Within DFT-HSE06, Mn_Al in w-aluminum nitride (-1 charge state, S = 5/2, near-C3v symmetry) is found to have a net spin on all the Al atoms of 0.13 electrons, a net spin on all the Mn atoms of 4.53 electrons and a net spin on all the N atoms of 0.34 electrons.

Within DD-PBE0 on HSE06 geometries, C on O's site next to La on Al's site in α-Al2O3 [R-3c] (charge -1, spin 1/2, about C1 symmetry) is found to have a net spin on all the Al atoms of 0.03 electrons, a net spin on all the C atoms of 0.75 electrons, a net spin on all the La atoms of 0.09 electrons and a net spin on all the O atoms of 0.13 electrons.